* rhombohedral platinum disulphide [R-3m]: G₀W₀@r²SCAN G₀W₀ conduction-band complexity factor 7.6, electron effective mass m* from single-shot GW along the axis of smallest mass 0.49 mₑ, maximum eigenvalue of the G0W0 electron effective mass tensor 0.66 mₑ, assured Fermi surface complexity factor for electrons from G0W0 7, assured G0W0 electron DOS effective mass 1.65 mₑ
* monoclinic Ta5Bi3K8O24 [C2/m]: G₀W₀@r²SCAN G₀W₀ conduction-band complexity factor 1, electron effective mass m* from single-shot GW along the axis of smallest mass 0.45 mₑ, maximum eigenvalue of the G0W0 electron effective mass tensor 1.03 mₑ, assured Fermi surface complexity factor for electrons from G0W0 1, assured G0W0 electron DOS effective mass 0.58 mₑ
* hexagonal NbKSe2 [P-6m2]: G₀W₀@r²SCAN G₀W₀ conduction-band complexity factor 10.2, electron effective mass m* from single-shot GW along the axis of smallest mass 0.59 mₑ, maximum eigenvalue of the G0W0 electron effective mass tensor 0.68 mₑ, assured Fermi surface complexity factor for electrons from G0W0 6.8, assured G0W0 electron DOS effective mass 1.75 mₑ
* cubic NbBiK2O6 [Fm-3m]: G₀W₀@r²SCAN G₀W₀ conduction-band complexity factor 2.9, electron effective mass m* from single-shot GW along the axis of smallest mass 0.27 mₑ, maximum eigenvalue of the G0W0 electron effective mass tensor 0.27 mₑ, assured Fermi surface complexity factor for electrons from G0W0 2.9, assured G0W0 electron DOS effective mass 0.55 mₑ